Calculated properties

[HSE06 on r2SCAN geometries] beta-Ga2O3 (C2/m) containing 1.6×10²¹ lead atoms per cubic centimeter in place of 4.17% of its gallium atoms, charge-neutral periodic doping, site bonded to 6 oxygen atoms, cell fixed to the undoped r2SCAN lattice, dopant site symmetry m, no spin-orbit interaction (remark: not checked against measurements; another form is close in energy, and other methods may prefer it): doping-induced valence band edge shift (aligned at the host cores) = -0.010 eV, spectral weight PKm(k) of the valence band edge state = 89 %, Pb contribution to the valence band maximum = 0.5 %, VBM spin splitting (minority − majority) = 0.042 eV
[LAK on r2SCAN geometries] GaN (hexagonal, P63mc) with 2.78% Sb occupancy on the N site (1.2×10²¹ cm⁻³), periodically repeated neutral dopants, lattice constants fixed at the undoped r2SCAN values, no SOC (remark: not checked against measurements): doping-induced valence band edge shift (aligned at the host cores) = -0.152 eV, spectral weight PKm(k) of the valence band edge state = 77 %, Sb contribution to the valence band maximum = 1.6 %, conduction-band shift ΔEc relative to the undoped crystal, aligned at the host cores = 0.037 eV, remaining spectral weight at the bottom of the conduction band = 92 %, Sb character at the bottom of the conduction band = 0.9 %
[TASK on r2SCAN+rVV10 geometries] 2H-WSe2 (P63/mmc) with 6.25% of the Se atoms replaced by Sb (2.0×10²¹ cm⁻³), bulk layered structure, periodically repeated neutral impurities, r2SCAN+rVV10 lattice of the pure host, spin-orbit coupling not included (remark: not checked against measurements): doping-induced valence band edge shift (aligned at the host cores) = 0.137 eV, spectral weight PKm(k) of the valence band edge state = 96 %, Sb contribution to the valence band maximum = 5.0 %, VBM spin splitting (minority − majority) = 0.060 eV, conduction-band shift ΔEc relative to the undoped crystal, aligned at the host cores = 0.021 eV, remaining spectral weight at the bottom of the conduction band = 95 %
[DFT-r2SCAN] cubic ZnS (F-43m) containing 8.0×10²⁰ cm⁻³ substitutional I on S sites (3.12% site fraction), periodically repeated neutral dopants, lattice constants fixed at the undoped r2SCAN values, no SOC (remark: not checked against measurements): doping-induced valence band edge shift (aligned at the host cores) = -0.026 eV, spectral weight PKm(k) of the valence band edge state = 98 %, I contribution to the valence band maximum = 2.2 %, conduction-band shift ΔEc relative to the undoped crystal, aligned at the host cores = -0.038 eV, remaining spectral weight at the bottom of the conduction band = 95 %, I character at the bottom of the conduction band = 0.6 %
[HSE06 on r2SCAN+rVV10 geometries] 2H-MoSe2 (P63/mmc) with 6.25% of the Se atoms replaced by F (2.0×10²¹ cm⁻³), bulk van der Waals crystal, ordered neutral dopants, lattice fixed at undoped-host r2SCAN+rVV10 values, m (Cs) site, without spin-orbit coupling (remark: not checked against measurements; another form is close in energy, and other methods may prefer it): doping-induced valence band edge shift (aligned at the host cores) = -0.050 eV, spectral weight PKm(k) of the valence band edge state = 94 %, F contribution to the valence band maximum = 0.5 %, VBM spin splitting (minority − majority) = 0.051 eV
[LAK on r2SCAN geometries] Ti-doped α-Ga2O3 (space group R-3c), 1.56% Ti on the Ga sublattice, 6.5×10²⁰ cm⁻³, dopants neutral and periodically arranged, cell fixed at undoped r2SCAN, Wyckoff site symmetry 1, no SOC (remark: not checked against measurements; another form is close in energy, and other methods may prefer it): doping-induced valence band edge shift (aligned at the host cores) = -0.009 eV, spectral weight PKm(k) of the valence band edge state = 99 %, Ti contribution to the valence band maximum = 0.1 %, VBM spin splitting (minority − majority) = 0.001 eV, conduction-band shift ΔEc relative to the undoped crystal, aligned at the host cores = 0.051 eV, remaining spectral weight at the bottom of the conduction band = 98 %
[DFT-r2SCAN] Sb-substituted CdTe (F-43m, 3.12% Sb occupancy on the Te site, 4.5×10²⁰ cm⁻³), periodically repeated neutral impurity, at the pure host's r2SCAN+rVV10 lattice constants, SOC not included (remark: not checked against measurements): doping-induced valence band edge shift (aligned at the host cores) = 0.143 eV, spectral weight PKm(k) of the valence band edge state = 84 %, Sb contribution to the valence band maximum = 14 %, conduction-band shift ΔEc relative to the undoped crystal, aligned at the host cores = 0.058 eV, remaining spectral weight at the bottom of the conduction band = 99 %, Sb character at the bottom of the conduction band = 1.5 %
[TASK on r2SCAN+rVV10 geometries] 2H-MoS2:O (P63/mmc, [O] = 7.7×10²⁰ cm⁻³, 2.08% of S sites), bulk layered structure, periodically repeated neutral impurities, r2SCAN+rVV10 lattice of the pure host, spin-orbit coupling not included (remark: not checked against measurements): doping-induced valence band edge shift (aligned at the host cores) = 0.022 eV, spectral weight PKm(k) of the valence band edge state = 98 %, O contribution to the valence band maximum = 1.0 %, conduction-band shift ΔEc relative to the undoped crystal, aligned at the host cores = 0.030 eV, remaining spectral weight at the bottom of the conduction band = 97 %, O character at the bottom of the conduction band = 0.4 %
[HSE06 on r2SCAN geometries] GaP (F-43m) with O on 6.25% of the P sites (1.5×10²¹ cm⁻³), periodic array of neutral dopants, at the undoped r2SCAN lattice, no spin-orbit coupling (remark: not checked against measurements): doping-induced valence band edge shift (aligned at the host cores) = -0.145 eV, spectral weight PKm(k) of the valence band edge state = 88 %, O contribution to the valence band maximum = 1.8 %, VBM spin splitting (minority − majority) = 0.013 eV, conduction-band shift ΔEc relative to the undoped crystal, aligned at the host cores = 0.099 eV, remaining spectral weight at the bottom of the conduction band = 83 %
[HSE06 on r2SCAN geometries] heavily oxygen-doped 4H-SiC (P6_3mc) with 1.56% carbon-site substitution (7.6×10²⁰ cm⁻³), ordered array of neutral impurities on quasi-cubic (k) sites, 4 nearest-neighbor Si, pure host's r2SCAN lattice, local symmetry C1h, spin-orbit coupling neglected (remark: not checked against measurements; another form is close in energy, and other methods may prefer it): doping-induced valence band edge shift (aligned at the host cores) = -0.045 eV, spectral weight PKm(k) of the valence band edge state = 94 %, O contribution to the valence band maximum = 0.6 %, conduction-band shift ΔEc relative to the undoped crystal, aligned at the host cores = 0.018 eV, remaining spectral weight at the bottom of the conduction band = 75 %, O character at the bottom of the conduction band = 0.2 %
[LAK on r2SCAN geometries] beryllium-doped InAlP2 (P-4m2) containing 6.8×10²⁰ cm⁻³ of substitutional Be_Al (6.25% of that sublattice), ordered alloy, periodically repeated neutral dopants, lattice constants fixed at the undoped r2SCAN values, no SOC (remark: not checked against measurements): doping-induced valence band edge shift (aligned at the host cores) = 0.082 eV, spectral weight PKm(k) of the valence band edge state = 99 %, Be contribution to the valence band maximum = 0.5 %, conduction-band shift ΔEc relative to the undoped crystal, aligned at the host cores = 0.067 eV, remaining spectral weight at the bottom of the conduction band = 100 %, Be character at the bottom of the conduction band = 0.5 %
[LAK on r2SCAN geometries] beryllium-doped germanium (Fd-3m) with a substitutional dopant concentration of 3.4×10²⁰ cm⁻³ (0.781 at.%), periodically doped with neutral impurities, r2SCAN cell parameters from before doping, excluding SOC, CB edge read at the L point (remark: not checked against measurements): doping-induced valence band edge shift (aligned at the host cores) = 0.093 eV, spectral weight PKm(k) of the valence band edge state = 96 %, Be contribution to the valence band maximum = 1.4 %, conduction-band shift ΔEc relative to the undoped crystal, aligned at the host cores = 0.043 eV, remaining spectral weight at the bottom of the conduction band = 98 %, Be character at the bottom of the conduction band = 0.1 %
[LAK on r2SCAN geometries] Ta_Zn-doped Zn2SnO4 (P4122) at 6.25% site fraction, 1.5×10²¹ Ta/cm³, neutral dopants periodically arranged on sites of symmetry 1 with 6-fold oxygen coordination, undoped lattice constants from r2SCAN, SOC omitted (remark: not checked against measurements; its carriers are neither clearly free nor bound): doping-induced valence band edge shift (aligned at the host cores) = -0.096 eV, spectral weight PKm(k) of the valence band edge state = 83 %, Ta contribution to the valence band maximum = 0.2 %, VBM spin splitting (minority − majority) = 0.007 eV
[DFT-r2SCAN] InP (F-43m) with Sb on 6.25% of the P sites (1.2×10²¹ cm⁻³), periodic array of neutral dopants, at the undoped r2SCAN+rVV10 lattice, no spin-orbit coupling (remark: not checked against measurements): doping-induced valence band edge shift (aligned at the host cores) = 0.117 eV, spectral weight PKm(k) of the valence band edge state = 93 %, Sb contribution to the valence band maximum = 13 %, conduction-band shift ΔEc relative to the undoped crystal, aligned at the host cores = 0.067 eV, remaining spectral weight at the bottom of the conduction band = 94 %, Sb character at the bottom of the conduction band = 1.7 %
[DFT-r2SCAN] Ge-doped InGaZnO4 (R3m, 4% of Ga sites, 4.9×10²⁰ cm⁻³), host crystal with unmixed Ga and Zn layers at its undoped r2SCAN lattice constants, regularly spaced neutral dopants, without spin-orbit effects (remark: not checked against measurements): doping-induced valence band edge shift (aligned at the host cores) = -0.017 eV, spectral weight PKm(k) of the valence band edge state = 97 %, Ge contribution to the valence band maximum = 0.0 %, conduction-band shift ΔEc relative to the undoped crystal, aligned at the host cores = -0.059 eV, remaining spectral weight at the bottom of the conduction band = 99 %, Ge character at the bottom of the conduction band = 1.4 %
[TASK on r2SCAN geometries] F-43m phase of AlAs with C-for-Al substitution at 6.25% of the Al positions (doping level 1.4×10²¹ cm⁻³), periodically repeated neutral dopants, lattice constants fixed at the undoped r2SCAN values, no SOC (remark: not checked against measurements): doping-induced valence band edge shift (aligned at the host cores) = 0.068 eV, spectral weight PKm(k) of the valence band edge state = 95 %, C contribution to the valence band maximum = 1.1 %, VBM spin splitting (minority − majority) = 0.035 eV, conduction-band shift ΔEc relative to the undoped crystal, aligned at the host cores = -0.047 eV, remaining spectral weight at the bottom of the conduction band = 89 %